Calculated properties

At the PBEsol level, hcp Zn [P63/mmc] (remark: doubtful) shows a cell parameter along the c axis of 4.825 Å. When it is measured, a = 2.66, c = 4.96 Å (hcp).
At the PBE+D3(BJ) level, Ti2Cl3I2Br [Pm] (remark: doubtful) shows a spin polarisation in the vicinity of the Fermi level of 12.57 %.
At the PET-OMat-S (machine-learned potential) level, Ti4Ni3PtSi4 [P-43m] shows an enthalpy of formation of -0.79 eV per atom.
At the LDA level, Bi_Se (next to 3 Ta) in TaWSe4 [P-6m2] (dopant: Bi, 25%) shows an average DOS within approximately ±0.4 eV of the Fermi level of 0.231 states/eV per atom.
According to PBE, the (100) surface of Co2Si [Pnma] (9.8 Å film) has a WF of 4.42 eV.
According to PET-OMAD-S+D3(BJ) (machine-learned potential), YAgSe2 [P3m1] has a volume per atom of 24.3 Å³ per atom.
At the PBE level, neutral Vac_Ge in Hf2Ge [I4/mcm] (Ge-rich chemical potentials, 24 atoms per supercell, biaxial ε∥ = -2% in (001)) shows a defect formation enthalpy ΔHf of 2.91 eV.
At the PBEsol level, YScAlN3 [P3m1] (remark: doubtful: it includes the strain energy of another functional's geometry) shows an enthalpy of formation of -1.67 eV per atom.
According to r2SCAN+rVV10, In_Nb in TaNbSe2Te2 [P-6m2] (dopant: In, 25%) has an average DOS within approximately ±0.4 eV of the Fermi level of 0.579 states/eV per atom.
According to LDA, neutral Vac_O in rutile-type SiO2 (24-atom host supercell, O-rich regime) (remark: doubtful: it includes the strain energy of another functional's geometry) has a defect formation enthalpy ΔHf of 7.35 eV.
According to PET-OMAD-S (machine-learned potential), As_Si (site 3 of 4) in Ge2Si [P3m1] (on 1 of 12 sublattice sites) has a substitution energy of 0.47 eV.
At the vdW-DF level, a sheet of Mo2S3Se [Cm] (1 layer) (remark: doubtful) shows an E_vac − E_CBM of 4.12 eV.
According to PBE, the (110) face of sinoite (Si2N2O) (9.4 Å thin film) has an E_vac − E_CBM of 2.98 eV.
According to PBE, CaF2-type CoSi2 (311) (8.0 Å thin film) has an average DOS within approximately ±0.2 eV of the Fermi level of 0.517 states/eV per atom.
At the PBE+D3(BJ) level, Cl_Se (site 2 of 5) in Hf3ZrSe5Te3 [Pm] (on 1 of 10 sublattice sites) shows an a-axis length of 6.504 Å, a cell length b of 3.771 Å, a cell parameter along the c axis of 12.69 Å, an average distance from the dopant site to its 3 nearest neighbors of 2.688 Å and a change in cell volume per atom of -0.468 %.
At the PBEsol level, the (10-10) surface of TaN [P-62m] (7.5 Å film) (remark: doubtful: the k-mesh, or the interpolation on it, may be too coarse) shows an average DOS within approximately ±0.2 eV of the Fermi level of 0.386 states/eV per atom.
According to r2SCAN, the (100) surface of AgCuIn4 [I422] (6.8 Å film) has a WF of 4.22 eV.
At the PBEsol level, HgCdZn2S4 [P3m1] shows a calculated widest gap in the density of states around EF of 0.688 eV and a calculated HOMO-LUMO gap of 0.688 eV.
According to r2SCAN, the (010) surface of NiGe [Pmmn] (10.1 Å film) has a WF of 4.67 eV.
According to PBE, LaB6 (111) [Pm-3m] (9.5 Å thin film) has an average DOS within approximately ±0.2 eV of the Fermi level of 0.074 states/eV per atom.
According to optB88-vdW, a sheet of HfZr3S8 [P-3m1] (2 layers) has an ionization potential (IP) of 6.42 eV.
According to PET-OMAD-S (machine-learned potential), In2Ga3PAs4 [R3m] has an enthalpy of formation of -0.25 eV per atom.
At the PET-OMAD-S (machine-learned potential) level, B3C6PN2 [P1] shows a volume per atom of 6.6 Å³ per atom.
At the SevenNet-0 (machine-learned potential) level, N_O (site 2 of 2) in ordered In1.5Ga0.5O3 [R3] (on 1 of 24 sublattice sites) shows a substitution energy of 4.44 eV.